Crystal & Space group & Case & Method & Remark & Result \\
\hline
rhombohedral Ti2NiAl3 & R-3m & with the lattice vectors of Hf2NiAl3 & DFT-PBEsol & - & electronic density of states near the Fermi level (within about 0.2 eV) 1.125 states/eV per atom; spin polarization P close to the Fermi level 0.48 %; modulus of rigidity (Hill average) 77.31 GPa; E_Hill 181.3 GPa; elastic stiffness c11 198.9 GPa; elastic stiffness c12 35.75 GPa \\
tetragonal Ta2WGe2 & P4/mbm & under biaxial strain of -3% in the (001) plane & WC & - & electronic density of states near the Fermi level (within about 0.2 eV) 0.541 states/eV per atom \\
tetragonal W4NbMo5 & P4/mmm & - & DFT-PBEsol & doubtful & electronic density of states near the Fermi level (within about 0.2 eV) 0.610 states/eV per atom \\
orthorhombic Sr2Cu3O5 & Cmmm & +1.6% strain applied along the [100] axis & BEEF-vdW & - & electronic density of states near the Fermi level (within about 0.2 eV) 0.326 states/eV per atom \\